First-principles data

AgC2Rb (P4/mmm, #123)
functional: hybrid DFT (HSE06)
calculated lowest direct bandgap: 3.792 eV